HSE06 (relaxed in HSE06) gives O-vacancy defect in a-InGaZnO₄ cooled at 3 K ps⁻¹ (168-atom supercell, sample 4) (remark: a learned potential made the glass; not checked against measurements) a percolation threshold energy for long-range hopping above the most stable site, charge state +2 of 2.13 eV.